Calculated properties

GGA-PBEsol run on Mn3Mo2W2 (P6/mmm) finished: magnetic moment per atom = 0.00 μB per atom